[PET-OMat-S (machine-learned potential)] antiferrodistortive strontium titanate, +1% axial strain in the [001] direction: min. optical phonon freq. at Γ (imag. as negative) = -183.1 1/cm
[DFT-PBE] V2SiN2S2 in P-6m2, hexagonal, (0001) biaxial strain, ε = -1.6%: min. optical phonon freq. at Γ (imag. as negative) = 138.2 1/cm
[DFT-PBEsol] CsCl-type PdLi in Pm-3m, +1% biaxial strain in the (001) plane: min. optical phonon freq. at Γ (imag. as negative) = 387.3 1/cm
[MACE-MPA-0 (machine-learned potential)] marcasite-type RuAs2 in Pnnm, +0.8% biaxial strain in the (001) plane: min. optical phonon freq. at Γ (imag. as negative) = 114.8 1/cm
[PET-OMAD-S (machine-learned potential)] La2CH2 in I-4m2, tetragonal: min. optical phonon freq. at Γ (imag. as negative) = -197.0 1/cm
[SevenNet-0 (machine-learned potential)] Ag5CuSn2 in Pm, monoclinic: min. optical phonon freq. at Γ (imag. as negative) = 51.51 1/cm
[PET-OMat-S (machine-learned potential)] zinc tin arsenide in P3m1, trigonal: min. optical phonon freq. at Γ (imag. as negative) = 38.64 1/cm
[PET-OMat-S (machine-learned potential)] 2H-gallium antimonide: min. optical phonon freq. at Γ (imag. as negative) = 39.82 1/cm